compound & system & theory & remark & transition-state energy (relative to the separated reactants) [eV] \\
\hline
amorphous SiO2 with 4.1 OH per nm² & reaction O-H* + GeCl4 → O-GeCl3* + HCl, 1.45 nm² cell & ωB97M-V//r²SCAN+rVV10 with a CCSD(T) cluster correction & r2SCAN+rVV10 missed its lab check on barriers; a higher saddle may lie on the way; one patch of a glass that a learned potential made; the slab has a lower form & 0.61 \\